Computed values

HSE06 gives an added F atom (bonded to 2 Al at 1.78 to 1.79 Å with an angle of 152°; 1.2 Å into the amorphous Al2O3 from the interface) at an O vacancy with added 2 F (charge 0; 0.9 Å into the amorphous Al2O3 from the interface) in a stack of non-crystalline Al2O3 on the (-201) plane of beta-phase Ga2O3 (remark: one small model of the interface; the glass has partly ordered) a net charge on F from ground-state IAO population analysis of -0.49 e.